DFT results

[ωB97X-D3(BJ)] gaseous Mg(OH)(acac), name: (acetylacetonato)(hydroxo)magnesium: Hirshfeld charge on Mg = 0.66 e, net Hirshfeld charge of the hydroxide ligand = -0.41 e, Hirshfeld partial charge on the acetylacetonate (acac) group = -0.26 e